Calculated properties

short-circuited Al/KNbO$_3$/Al heterostructure (tetragonal P4mm film, all layers (001)-oriented), 17 cation planes thick, ending in NbO2, fcc Al strained to fit the film, abrupt single-domain model | PBEsol with a finer k-mesh on r2SCAN+rVV10 geometries (remark: the same calculation in HSE06 missed its lab check; sensitive to the k-mesh; carriers spilled into the film in r2SCAN+rVV10, so barriers and fields reflect a pinned band edge, not the interface) | electron barrier (interface that the polarization points away from): -0.27 eV | electron barrier (interface that the polarization points toward): -0.26 eV | hole barrier (interface that the polarization points away from): 1.82 eV | hole barrier (interface that the polarization points toward): 1.81 eV
reaction Co(CH3CH(CH2)NC(CH3)NCH(CH3)CH3)(iPr-amd)* → Co(iPr-amd)* + CH3CH(CH2)NC(CH3)NCH(CH3)CH3* on Co/Si-terminated CoSi(100), iPr-amd: N,N'-diisopropylacetamidinate | harmonic transition-state theory on optB88-vdW//rev-vdW-DF2 (remark: the same calculation in rev-vdW-DF2 missed its lab check on barriers; the barrier may be far too high, as the path may not begin at the reactant's lowest pose; an earlier saddle may be higher; no saddle was found on the path) | log10 of the forward rate constant in s⁻¹ (200 °C): 5.6 | log10 of the forward rate constant in s⁻¹ (300 °C): 7.1 | log10 of the forward rate constant in s⁻¹ (400 °C): 8.2 | log10 of the backward rate constant in s⁻¹ (300 °C, per site at unit coverages): 0.5
gas-phase dissociative attachment (e + Ga(O$_2$CH)$_2$ → O$_2$CH⁻ + Ga(O$_2$CH)) | ωB97M-V//ωB97X-D3(BJ) (remark: not checked against measurements) | thermochemical threshold energy at 0 K: -1.18 eV
non-crystalline SiO$_2$ with 4.1 F atoms per square nanometre, reaction Si* + F* + HBr(g) → SiBr* + HF(g) at a top Si atom (originally bonded to 3 O and 1 F), 1.45 nm² surface cell | RPBE//r2SCAN+rVV10 (remark: not checked against measurements; one patch of a glass that a learned potential made) | reaction energy of the ligand's uptake: 0.60 eV
a single Ru adatom on one layer of pseudomorphic Pd on Cu(100) | r2SCAN+rVV10 (remark: this method missed its lab check on metal adatoms; the added element's arrangement is assumed; one such structure, met by chance) | adsorption energy from the free atom, once it has entered or rearranged the surface: -4.914 eV
step with initial state cyclo[CCCH$_2$CHCCCHCH$_2$]* and final state CCHCH$_2$CCCH$_2$CHC* on Ir (211) | rev-vdW-DF2 | C-C distance in the transition state (breaking bond): 1.97 Å | magnitude of the transition state's imaginary frequency (rigid slab): 590 cm-1 | net Bader charge on the adsorbate in the transition state: -0.82 e | zero-point correction to the forward barrier: -0.07 eV
Si$_3$N$_4$ on (1$\bar{1}$00)-oriented GaN, N atom (bonded to 3 Si at 1.76 to 1.78 Å; 5.5 Å into the amorphous Si3N4 from the interface) in a stack | HSE06 ΔSCF (remark: atoms' shifts narrowly missed their lab check; one small model of the interface; includes this model's interface dipole) | core-level N 1s binding-energy shift (relative to the mean line inside the GaN): -0.43 eV
TS2 structure on the Ge–Sn cleavage pathway of GeH$_2$(OH)-SnH$_3$ (a molecular model of GeSn) reacting with HF in water, 3 further explicit waters, etchant at 1 mol/L, associative path; at this point: Ge-Sn breaks and H transfer | ωB97M-V/SMD//B3LYP-D4 | Ge-Sn Wiberg bond order (bond to the leaving group): 0.14 | intrinsic atomic orbital charge on the central Ge: 1.21 e | intrinsic atomic orbital charge on the leaving Sn: -0.12 e